According to HISS, a Mn-on-Hf substitution in monoclinic HfO₂ (N↑ − N↓ equivalent to 4 μB at q = -1 and 5 μB at q = -2) (remark: other motions may carry the capture; the host also self-traps holes; such barriers missed their lab check, and real ones can be far lower) has an Eb (Marcus), hole capture, q = -2 of 0.37 eV. According to DD-r²SCAN, a F-on-C substitution in 4H-SiC in P6₃mc (at the k site of C, total magnetic moment 1 μ_B for q = +2 and 0 μ_B for q = +1) (remark: one charge is never the lowest (negative U); such barriers missed their lab check, and real ones can be far lower) has an Eb (Marcus), hole capture, q = +1 of 0.02 eV. According to DD-r²SCAN, a Re interstitial defect in Si (N↑ − N↓ equivalent to 0 μB at q = +1 and 1 μB at q = 0) (remark: such barriers missed their lab check, and real ones can be far lower) has a Marcus electron-capture barrier, q = +1 of 1.95 eV. At the r2SCAN level, a Si monovacancy in alpha-quartz SiO₂ (N↑ − N↓ equivalent to 0 μB at q = -2 and 1 μB at q = -3) (remark: a lower electronic state was found; an unsure charge correction; other motions may carry the capture; one vibration describes it poorly; from an extrapolated curve; such barriers missed their lab check, and real ones can be far lower) shows an Eb (Marcus), hole capture, q = -3 of 0.10 eV. According to HSE06, Ge on N's site in β-Si3N4 in P63/m (on the N site with 3 Si neighbours at a mean 1.73 Å, net spin 0 μB at charge +1 and 1 μB at charge 0) (remark: one charge is never the lowest (negative U); such barriers missed their lab check, and real ones can be far lower) has a Marcus electron-capture barrier, q = +1 of 0.26 eV.